Al4P3N (P-43m) | HSE06 | electron effective mass: 0.27 m_0
Rb2Pb2STe2 (C2/m) | LDA | electron effective mass: 0.61 m_0
CaAl4As4Se (R3m) | PBEsol | electron effective mass: 0.12 m_0
Fr4Au4Se3S (Imm2) | r2SCAN+rVV10 | electron effective mass: 0.33 m_0